DFT results

According to PET-OMAD-S (machine-learned potential), NiSi2Zr in P4/nmm, no. 129 has an elastic constant C44 of 122.8 GPa, a Poisson's ratio (Hill average) of 0.231, a longitudinal speed of sound in a polycrystal of 6.671 km/s, a transverse speed of sound in a polycrystal of 3.945 km/s and an elastic Debye temperature of 529.4 K.